Simulation summary

Calculations on the (311) As8Cs6Ga13Ge13 surface (F-43m, no. 216) with r2SCAN+rVV10 yield a surface energy γ of 0.69 J/m^2.

Calculations on the (12-32) Al2Mg3Ni3 surface (R-3m, no. 166) (no spin) with DFT-r2SCAN yield a surface energy γ of 1.50 J/m^2.

Calculations on the (001) surface of BeAl2SiO6 (Pmna) with DFT-r2SCAN (remark: may be polar) yield a surface energy γ of 2.28 J/m^2.

With r2SCAN+rVV10, we obtain for the (100) surface of TaOI3 (P21/m) a surface energy γ of 0.12 J/m^2.